Calculations on Cs2MgI3Br (Immm) with PET-OMAD-S (machine-learned potential) yield a bulk modulus of 14 GPa.

Calculations on Y3AuAl3Ge2 (P-62m, No. 189) with PET-MAD-S 1.6 (machine-learned potential) (remark: without LO-TO splitting) yield a top optical phonon of 293 cm⁻¹.